H₂O* scission to OH* + H* on Si-terminated PtSi (011) (axis convention b < a < c) precovered by 7.6 O nm⁻² (cell cross-section 1.58 nm^2) was studied in rev-vdW-DF2 (remark: the layer has a lower arrangement that the search missed; the surface itself rearranges; counts from the reactant's rearranged layer; may include a further rebuilding of the surface), where its length of the breaking O-H bond in the transition state equals 1.32 Å, its magnitude of the imaginary frequency at the transition state in the rigid-slab approximation equals 991 1/cm, its q_Bader(ads) at the TS equals -0.32 e and its zero-point vibrational energy correction to the forward reaction barrier equals -0.16 eV.

the decomposition of H₂O* to OH* + H* on the (110) surface of molybdenum precovered with ethylbenzene at 1.7 molecules per square nanometer (1.75 nm² cell, PhEt: ethylbenzene) was studied in rev-vdW-DF2 (remark: the search may have missed a lower arrangement of the layer), where its length of the breaking O-H bond in the transition state equals 1.23 Å, its magnitude of the imaginary frequency at the transition state in the rigid-slab approximation equals 1213 1/cm, its q_Bader(ads) at the TS equals -0.44 e and its zero-point vibrational energy correction to the forward reaction barrier equals -0.18 eV.

the step CH₃OH* → CH₃O* + H* on DMPD-precovered Ru(101̄5) (1.2 DMPD/nm²) (1.69 nm² cell, dmpd: 2,4-dimethylpentadienyl) was studied in rev-vdW-DF2, where its length of the breaking O-H bond in the transition state equals 1.32 Å, its magnitude of the imaginary frequency at the transition state in the rigid-slab approximation equals 1264 1/cm, its q_Bader(ads) at the TS equals -0.32 e and its zero-point vibrational energy correction to the forward reaction barrier equals -0.21 eV.

Within rev-vdW-DF2, H abstraction from CH₃CH₂OH* forming CH₃CH₂O* and H* on Rh(111) functionalized with 1.9 acac per nm² (1.57 nm² cell, acac: acetylacetonate) (remark: the barrier may be too high, as the path starts above the reactants' lowest state) is found to have a length of the breaking O-H bond in the transition state of 1.53 Å, a magnitude of the imaginary frequency at the transition state in the rigid-slab approximation of 537 1/cm, a q_Bader(ads) at the TS of -0.27 e and a zero-point vibrational energy correction to the forward reaction barrier of -0.27 eV.

the TiSi₂(131) surface step COOH(ad) → CO₂(ad) + H(ad) (Strukturbericht C54, Si/Ti-terminated, cell edges a < b < c) was studied in rev-vdW-DF2, where its length of the breaking O-H bond in the transition state equals 1.25 Å, its magnitude of the imaginary frequency at the transition state in the rigid-slab approximation equals 1250 1/cm, its q_Bader(ads) at the TS equals -1.53 e and its zero-point vibrational energy correction to the forward reaction barrier equals -0.17 eV.

Within rev-vdW-DF2, the splitting of surface-bound H₂O into surface-bound OH and H on the iridium (211) surface already carrying 1.6 cyclopentadienyl ligands per square nanometer (cell cross-section 1.82 nm^2) is found to have a length of the breaking O-H bond in the transition state of 1.38 Å, a magnitude of the imaginary frequency at the transition state in the rigid-slab approximation of 1105 1/cm, a q_Bader(ads) at the TS of -0.19 e and a zero-point vibrational energy correction to the forward reaction barrier of -0.18 eV.